DFT results

- CaC$_{8}$O$_{4}$F$_{4}$·4H$_{2}$O [P2$_{1}$/m, #11]: DFT-HSE06 computed band-gap energy 4.56 eV
- CaEuNBr [R3m, #160]: DFT-HSE06 computed band-gap energy 1.46 eV
- La$_{2}$ScPt$_{4}$Zn$_{3}$ [P$\bar{4}$m2, #115]: DFT-r2SCAN optical reflectivity R at 450 nm 40 %, optical reflectivity R at 550 nm 50 %, optical reflectivity R at 633 nm 54 %, optical reflectivity R at 650 nm 55 %
- Ca$_{12}$Au$_{5}$N$_{2}$ [C2/m, #12]: DFT-r2SCAN mean Bader charge on calcium atoms 1.31 e, mean Bader charge on gold atoms -2.31 e, mean Bader charge on nitrogen atoms -2.12 e
- PdPb$_{2}$ [I4/mcm, #140]: DFT-r2SCAN nearest-neighbour Pd–Pd distance 2.95 Å, shortest Pd–Pb distance 2.98 Å
- DySnGe [Cmcm]: DFT-r2SCAN DOS at the Fermi level 0.40 per eV per atom
- Fr2CoF6 [Fm-3m]: r2SCAN+U mean Fr Bader volume 39.3 Å³, mean Co Bader volume 6.1 Å³, mean F Bader volume 15.2 Å³
- Y$_{2}$RhTe [R3m, #160]: r2SCAN+rVV10 atomic volume 26.2 Å^3/atom
- YScAl$_{3}$Si$_{2}$ [Cm, #8]: DFT-r2SCAN atomic volume 18.0 Å^3/atom
- CsTlAgCl$_{4}$ [Cmcm, #63]: r2SCAN+rVV10 atomic volume 29.6 Å^3/atom
- Ce2AsON [P3m1]: DFT-r2SCAN As 4p orbital occupancy per atom 3.6, mean energy of the filled arsenic 4p states measured from the valence band edge -1.17 eV, O 2p orbital occupancy per atom 4.6, mean energy of the filled oxygen 2p states measured from the valence band edge -4.17 eV, N 2p orbital occupancy per atom 3.7, mean energy of the filled nitrogen 2p states measured from the valence band edge -2.28 eV
- Li6FeCl8 [I4/mmm]: r2SCAN+U net magnetic moment μ 0.00 Bohr magnetons per atom